Calculations on the (010) surface of CsKPt2O4 (space group Amm2) (5.1 Å film) with MACE-MPA-0 (machine-learned potential) yield a specific surface energy of 0.13 J/m2.